First-principles data

A surface Mg atom (bonded to 5 O, and to F of the adsorbate; level with the adsorbate-free surface's top heavy atom) beside intact adsorbed XeF2 on clean MgO(100) (at a coverage of 0.71/nm²) was studied in r2SCAN+rVV10 (remark: at best metastable, as a reacted form is lower), where its d_min(Mg–O) equals 2.10 angstrom, its maximum Mg–O bond length equals 2.15 angstrom and its r(Mg_surf–F_ads) equals 2.13 angstrom.